DFT results

| compound | space group | theory | result |
|---|---|---|---|
| LaCuH4 (lanthanum copper hydride) | No. 11 | r2SCAN | main component Vzz of the EFG tensor at La -1.84 ×10²¹ V/m²; La-site field-gradient asymmetry parameter 0.87; magnitude of e²qQ/h at the La site 9.18 MHz; position of the highest-frequency peak in the lanthanum NQR spectrum 1.81 MHz; main component Vzz of the EFG tensor at Cu 2.64 ×10²¹ V/m²; Cu-site field-gradient asymmetry parameter 0.46 |
| KGaH3BP2O10 | C2/c | r2SCAN | main component Vzz of the EFG tensor at K 1.03 ×10²¹ V/m²; K-site field-gradient asymmetry parameter 0.05; magnitude of e²qQ/h at the K site 1.50 MHz; position of the highest-frequency peak in the potassium NQR spectrum 0.748 MHz; main component Vzz of the EFG tensor at Ga 3.08 ×10²¹ V/m²; Ga-site field-gradient asymmetry parameter 0.39 |
| LaPdCuP2 | I-4m2 | r2SCAN | main component Vzz of the EFG tensor at La 0.04 ×10²¹ V/m²; La-site field-gradient asymmetry parameter 0.00; magnitude of e²qQ/h at the La site 0.214 MHz; position of the highest-frequency peak in the lanthanum NQR spectrum 0.046 MHz; main component Vzz of the EFG tensor at Cu 0.32 ×10²¹ V/m²; Cu-site field-gradient asymmetry parameter 0.00 |
| Sr-Au-In compound Sr3Au4In2 | No. 12 | r2SCAN | main component Vzz of the EFG tensor at In -10.2 ×10²¹ V/m²; In-site field-gradient asymmetry parameter 0.91; magnitude of e²qQ/h at the In site 191 MHz; position of the highest-frequency peak in the indium NQR spectrum 29.5 MHz |